Task: estimate the transition-state theory on ωB97M-V//r2SCAN+rVV10 result for the reaction Co(CO)2* + H2 → CoH(CO)2* + H* (with that H on an atom that held the fragment) on amorphous SiO$_2$ with adsorbed O-Co(CO)$_2$* (OH density 4.1 per nm²) from the reaction of CpCo(CO)2 with O-H* that releases cyclopentadiene (1.45 nm² cell, gas at 10 Pa) (remark: not checked against measurements; a higher saddle may lie on the way; a lower path may exist; one patch of a glass that a learned potential made; other bonds change too; the precursor's own reaction is doubtful; the product can fall back, so it assumes a further step that takes 1 s; the slab has a lower form; with estimated vibrations).
Answer: log10 of the net rate per site in s⁻¹ at 150 °C, ignoring competing reactions -14.7, log10 of the net rate per site in s⁻¹ at 250 °C, ignoring competing reactions -13.8, log10 of the net rate per site in s⁻¹ at 350 °C, ignoring competing reactions -13.3 and log10 of the net rate per site in s⁻¹ at 450 °C, ignoring competing reactions -12.8

Q: What does optB88-vdW//r2SCAN+rVV10 give for the reaction MoO2Cl2 → MoO2Cl2* (between the inhibitors) at a full inhibitor layer of 2,2,6,6-tetramethyl-3,5-heptanedione (enol) (bound by Hthd → C11H19O2* + ½ H2; 1.7 per nm²) on pristine (100) surface of TiN (1.78 nm² cell) (remark: not checked against measurements; its electronic state is in doubt; the top may be a constrained point on the way into the layer)?
A: The saddle-point energy relative to the isolated reactants is -1.14 eV.